DFT results

According to HSE06, GaZnGeCON (P3m1) has a formation energy of -0.5 eV per atom.

At the r2SCAN+rVV10 level, Mo$_{3}$MgTe$_{4}$I$_{4}$ (R3m) shows a density of 6.25 g cm⁻³, an E$_{compound}$ − E$_{competing}$ phases of 146 meV atom⁻¹ and a cohesive energy (E$_{coh}$) of 3.39 eV per atom.

At the r²SCAN level, barium zinc fluoride (BaZnF$_{4}$) (P2$_{1}$/c) shows a calculated band gap of 5.5 eV.

According to r²SCAN, a (110)-oriented zinc-blende indium(III) antimonide surface (F$\bar{4}$3m) has an E$_{surf}$ of 0.5 J/m².